Simulation summary

Within r2SCAN on HSE06 geometries, an antimony atom occupying a silicon lattice site in beta-Si₃N₄ (charge 0, spin 1/2, about Cs symmetry, nucleus: Sb with 4 N at 1.99 to 2.03 Å, part of the defect and with the most spin) (remark: this charge is never the stable one; the isotropic part lacks core polarization; in a test radical the isotropic part was over 25% off the all-electron value) is found to have a ¹²¹Sb Fermi contact hyperfine constant of 10192 MHz and an anisotropic ¹²¹Sb hyperfine constant b (A∥ = a + 2b) of 128 MHz.